{"compound": "HfSe2 on Mo0.5W0.5S2", "method": "r2SCAN+rVV10", "binding energy [meV/Å²]": 15.6, "spacing [Å]": 3.44, "interface dipole [eV]": 0.00707}
{"compound": "a-HfO2 covered by CuTi", "method": "DFT-r2SCAN", "remark": "a learned potential made the glass", "work function of the parted electrode [eV]": 3.56, "unrelaxed work of separation [J/m²]": 3.40}
{"compound": "MnPt (110) on top of ScNi2 (111)", "method": "r2SCAN+rVV10", "work of separation [J/m²]": 3.74, "shortest distance across [Å]": 2.38, "contact potential [eV]": -0.326}
{"compound": "Rh (110) contact on Sr3BiN (110)", "method": "r2SCAN+rVV10 with HSE06 band edges", "remark": "this method failed a lab check: a barrier's change between two metals on one substrate", "electron barrier [eV]": 0.359}
{"compound": "Fm-3m Au(100) on P21/c NdS2(100)", "method": "r2SCAN+rVV10 with HSE06 band edges", "remark": "this method failed a lab check: a barrier's change between two metals on one substrate; 4f levels left out", "electron barrier [eV]": -0.125, "hole barrier [eV]": 1.14}
{"compound": "BaMoO3 (110) on top of InGaO3 (11-20)", "method": "r2SCAN+rVV10", "remark": "this method failed a lab check: work of separation", "work of separation [J/m²]": 1.62}
{"compound": "rhombohedral Al2O3 (0001) on top of rhombohedral Ga2O3 (0001)", "method": "r2SCAN+rVV10", "work of separation [J/m²]": 3.02, "shortest distance across [Å]": 2.01, "interface dipole [eV]": 0.346}
{"compound": "Fm-3m Pt(111) on R-3m Ca2PI(0001)", "method": "r2SCAN+rVV10", "shortest distance across [Å]": 2.57, "interface dipole [eV]": 0.954}